CaGe contact on Si (111) by r²SCAN with HSE06 band edges -> φBn 0.648 eV, φBp 0.471 eV
TiBaNaSbO6 (space group P4/nmm, No. 129) by DFT (r2SCAN) -> calculated energy band gap 2.96 eV
BiOI (001)/ZnSb (100) by r²SCAN+rVV10 -> separation work 0.224 J/m^2, minimum interfacial distance 3.67 Å, interface dipole Δ -0.106 eV
InZn2Mg2NS4 (space group Pca2_1, No. 29) by DFT (r2SCAN) -> E_form -1.03 eV per atom
SrNbO3 (010)/PtTe (0001) by r²SCAN+rVV10 -> separation work 1.30 J/m^2, minimum interfacial distance 3.26 Å, junction contact potential -2.55 eV
Co2FeAl (110)/MoO3 (100) by r²SCAN+rVV10 -> minimum interfacial distance 1.82 Å, interface dipole Δ -1.74 eV
InN (11-20)/LiH (100) by r²SCAN+rVV10 -> separation work 0.935 J/m^2, minimum interfacial distance 1.91 Å, interface dipole Δ 0.994 eV
film of In (101) on KTaO3 (110) by r²SCAN+rVV10 (remark: this method failed a lab check: a work of adhesion's change between two substrates) -> ideal work of separation (W_sep) 0.510 J/m^2, work of adhesion (capped at twice the metal surface energy) 0.509 J/m^2, contact angle 90.8 degrees
Ti2C (111) on AlGaN2 (010) [wurtzite (10-10)] by r²SCAN+rVV10 with HSE06 band edges (remark: this method failed a lab check: a barrier's change between two metals on one substrate) -> φBn 1.85 eV, φBp 2.54 eV
Ir3In/a-Al2O3 by DFT (r2SCAN) (remark: a learned potential made the glass) -> Φm,vac (separated metal slab) 4.40 eV, unrelaxed work of adhesion 0.878 J/m^2
Fe (111) on CdCl2 (0001) by r²SCAN+rVV10 with HSE06 band edges (remark: this method failed a lab check: a barrier's change between two metals on one substrate) -> φBn 0.0863 eV, φBp 4.78 eV
BaZrO3 (110)/ZnTe (110) interface by r²SCAN+rVV10 with HSE06 band edges -> valence band offset (film relative to the substrate) -3.23 eV, conduction band offset (film relative to the substrate) -0.583 eV